Relaxed structures from a DFT study of the aqueous cleavage of the Zr-O bond of Zr(OH)3-OZr(OH)3 (a cluster model of ZrO2) by water (helped by NH3); 3 further explicit waters, hydrolysis

They can include metastable forms and fragments. Learned potentials proposed many of the starting structures.

The products' complex (17 H, 1 N, 11 O and 2 Zr atoms, singlet), relaxed in B3LYP-D4 in a continuum of water:
31
pbc="F F F"
O 0.406 -0.286 1.617
Zr -1.574 -0.742 1.99
O -1.538 -0.134 3.926
O -3.6 -0.665 1.752
O -1.324 -2.721 2.348
Zr 1.407 1.435 -1.805
O -0.275 0.154 -1.921
O 2.575 -0.261 -1.871
O 0.872 2.227 -3.591
O 2.96 2.647 -1.511
N 1.58 -2.093 -0.053
O -1.565 -1.309 -0.262
O 0.496 2.046 -0.033
O -1.762 1.396 1.091
H 0.636 0.516 1.106
H -0.945 1.723 0.596
H -4.14 -0.087 1.198
H -0.431 -0.269 -2.779
H 3.536 -0.151 -1.841
H 1.433 2.897 -4.006
H 0.913 2.779 0.442
H -2.44 -1.45 -0.652
H -1.312 -3.409 1.668
H 1.121 -1.46 0.665
H 2.292 -2.682 0.387
H -1.048 -0.714 -0.92
H 3.699 3.213 -1.271
H -2.329 -0.01 4.468
H 2.018 -1.478 -0.788
H -2.531 1.583 0.532
H 0.868 -2.692 -0.482

The reactants' complex (17 H, 1 N, 11 O and 2 Zr atoms, singlet), relaxed in B3LYP-D4 in a continuum of water:
31
pbc="F F F"
O 2.215 0.621 1.624
Zr 0.376 1.605 1.371
O 1.159 3.473 1.477
O -1.477 2.194 0.56
O -0.291 -0.395 0.801
Zr -1.298 -1.416 -0.879
O -2.581 -2.358 0.389
O 0.307 -2.7 -0.752
O -2.175 -2.221 -2.544
O -0.417 0.019 -2.137
N 2.654 -1.301 -0.265
O 1.013 1.713 -0.868
O -2.786 0.346 -0.633
O -0.246 1.472 3.287
H 3.008 1.131 1.839
H 3.412 -1.931 0.012
H -1.586 3.068 0.158
H -3.448 -2.119 0.74
H 0.404 -3.433 -1.377
H -2.862 -2.898 -2.482
H -3.563 0.141 -0.091
H -0.949 0.498 -2.787
H -2.314 1.133 -0.168
H 2.922 -0.835 -1.137
H -0.005 -1.042 1.463
H 0.479 1.04 -1.428
H 1.95 1.548 -1.051
H 1.602 3.989 0.79
H 1.774 -1.858 -0.435
H 0.222 1.081 4.037
H 2.5 -0.566 0.488
